Computed values

[HSE06@PBE] KO4Cl, (001) film, about 7 Å thick, with S for the outermost O: E_vac − E_CBM = 3.28 eV
[PBE] Ga₆PAs₅ (space group Cm), (010) slab, film thickness 6.1 Å: E_vac − E_CBM = 4.70 eV
[r2SCAN] Al₂NP (space group P4̄m2), (100) slab, film thickness 12.4 Å: E_vac − E_CBM = 4.02 eV
[PBE] cubic SrF₂ (space group Fm3̄m), (110) slab, film thickness 10.2 Å: E_vac − E_CBM = 0.94 eV
[r2SCAN+D4] 3R-GaCuO₂, (112̄0) slab, film thickness 7.4 Å: E_vac − E_CBM = 3.74 eV
[HSE06@PBE] GaSb, (110) slab, film thickness 4.3 Å: E_vac − E_CBM = 3.58 eV; vs lab value: electron affinity 4.06 eV (single crystal, (110) face, photoelectric threshold minus gap)
[HSE06@PBE] GaSe, neutral missing Se atom in a sheet, 36-atom simulation cell, biaxially strained in-plane by -0.8% (remark: doubtful): E_vac − E_CBM = 4.46 eV
[PBE] baddeleyite-type NbNO (space group P2₁/c), (001) slab, film thickness 5.1 Å: E_vac − E_CBM = 4.86 eV
[rev-vdW-DF2] Bi₂PbTe₄ (space group R3m), two-dimensional (2D) nanosheet, 1 ML (remark: doubtful): E_vac − E_CBM = 5.57 eV
[PBE] Pb₃SSeTe (space group P3m1), (112̄0) slab, film thickness 8.9 Å: E_vac − E_CBM = 3.55 eV
[LDA] BP (space group P63/mmc), sheet, 1 layer: E_vac − E_CBM = 4.46 eV
[PBEsol] wurtzite ZnS (space group P6₃mc), (101̄0) slab, film thickness 13.3 Å: E_vac − E_CBM = 3.96 eV; vs lab value: ZnS (zincblende, F-43m): electron affinity 3.9 eV
[vdW-DF] YNaF₄ (space group R3̄m), (112̄0) slab, film thickness 7.7 Å: E_vac − E_CBM = 1.50 eV
[PBEsol+D3(BJ)] SnSi₂N₄ (space group P2₁/m), (010) slab, film thickness 4.6 Å: E_vac − E_CBM = 5.61 eV
[PBEsol] Zn₂AsI (space group P3m1), (112̄0) slab, film thickness 4.2 Å: E_vac − E_CBM = 3.07 eV
[r2SCAN] ordered In₀.₅Ga₀.₅As (space group P3m1), (112̄0) slab, film thickness 8.3 Å: E_vac − E_CBM = 3.79 eV